DFT results

With rev-vdW-DF2, we obtain for nickel–CH3N(CH3)CH2C(CH3)O fragment on the Al-terminated Ni2Al3(10-11) surface a net Bader charge on the adsorbate of -2.94 e, a work function change on adsorption (one adsorbate per 1.21 nm²) of -0.49 eV and a highest harmonic wavenumber of the adsorbate of 3063 cm-1. With r2SCAN+rVV10, we obtain for N* on β-Si3N4(10-10) covered with 4.5 NH2 and 4.5 NH per nm² (coverage 0.76 per nm²) (remark: at best metastable, as a reacted form is lower in r2SCAN+rVV10; a bond of the surface opens) a net Bader charge on the adsorbate of -1.02 e, a vacuum level shift on adsorption of 0.01 eV and a magnitude of the adsorbate's Hirshfeld spin moment of 0.50 μB. Calculations on SiBr on the Sc/Si-terminated ScSi(010) surface (c < a < b setting) with rev-vdW-DF2 (remark: an adsorbate has partly split; some starts fell apart, so it may be short-lived) yield a net Bader charge on the adsorbate of -1.18 e, a work function change on adsorption (one adsorbate per 1.16 nm²) of 0.76 eV and a highest harmonic wavenumber of the adsorbate of 297 cm-1. With rev-vdW-DF2, we obtain for SiHF2 on Rh(100) a net Bader charge on the adsorbate of 0.22 e, a work function change on adsorption (one adsorbate per 1.16 nm²) of 0.25 eV and a highest harmonic wavenumber of the adsorbate of 2128 cm-1. With rev-vdW-DF2, we obtain for OCHCH2CO on Ir(100) a net Bader charge on the adsorbate of -0.65 e, a work function change on adsorption (one adsorbate per 1.19 nm²) of -0.44 eV and a highest harmonic wavenumber of the adsorbate of 3005 cm-1. Calculations on SiH3Cl* on CsCl-structured RuSi(110), Ru/Si-terminated, precovered with 12.3 F nm⁻² (0.97 nm² cell) with rev-vdW-DF2 (remark: the surface itself rearranges; the layer rearranges into a lower form than its reference; an adsorbed state may be short-lived; it may split as it lands; the layer has a lower arrangement that the search missed; may include a further rebuilding of the surface) yield a net Bader charge on the adsorbate of 0.16 e, a work function change on adsorption of -0.23 eV and a highest harmonic wavenumber of the adsorbate of 2227 cm-1. Calculations on CH3OH adsorbed on Ru(0001) precovered with 1.3 dmbd per nm² (1.59 nm² cell, dmbd: 2,3-dimethylbutadiene) with rev-vdW-DF2 yield a net Bader charge on the adsorbate of -0.01 e, a work function change on adsorption of -0.29 eV and a highest harmonic wavenumber of the adsorbate of 3453 cm-1. Calculations on Hf(MeCp)2(NH3) adsorbed on Hf/N-terminated HfN(100) with rev-vdW-DF2 (remark: some starts fell apart, so it may be short-lived) yield a net Bader charge on the adsorbate of -0.81 e, a work function change on adsorption (one adsorbate per 1.54 nm²) of -0.35 eV and a highest harmonic wavenumber of the adsorbate of 3391 cm-1. Calculations on HCO(ads) on F-precovered Mo(321) with an F areal density of 10.8 × 10^14 cm⁻² (1.11 nm² cell) with rev-vdW-DF2 (remark: the layer rearranges into a higher form than its reference, and a lower one may exist) yield a net Bader charge on the adsorbate of -1.00 e, a work function change on adsorption of 0.30 eV and a highest harmonic wavenumber of the adsorbate of 2906 cm-1.